Calculated properties

Crystal  Symmetry  Case  Functional  Distance from the Zr atom to its nearest neighbour, As (charge +1) [Å]  Displacement of the Zr atom from the lattice site (charge +1) [Å]
cubic ordered In0.75Al0.25As  P-43m  zirconium on the indium site, ordered alloy  HSE06  2.60  0.02